Computed values

crystal	space group	case	functional	remark	result
V3Se4	C2/m	-	HISS	not the ground state	magnetic moment 0.19 μB/atom
ZrNiCuZn	F-43m	Pt substituting for Ni, 1 in 8	DFT-PBEsol	-	density of states within about 0.4 eV of the Fermi level 0.671 states/eV per atom